{"formula": "Pm-3m KMgF3(100) on I-42m Cu2CdSnS4(001)", "xc": "r²SCAN+rVV10", "work of separation [J/m²]": 0.460, "shortest distance across [Å]": 2.24, "interface dipole [eV]": -0.192}
{"formula": "Zr3Al", "sg": "Pm-3m", "xc": "r²SCAN", "shear modulus [GPa]": 59, "Young's modulus [GPa]": 149, "measured": "Young's modulus = 135 GPa (L1_2)"}
{"formula": "Fm-3m Li2S(111) on Fd-3m Si(111), fit 2", "xc": "r²SCAN+rVV10 with HSE06 band edges", "valence offset (film less substrate) [eV]": -1.64, "conduction offset (film less substrate) [eV]": 1.57}
{"formula": "tetragonal Cd3GeO5", "sg": "#129", "xc": "an optimally tuned hybrid (PBE-based)", "tuned share of exact exchange at short range [%]": 19.7, "spread of the Wannier function that it's tuned on [Å²]": 1.19}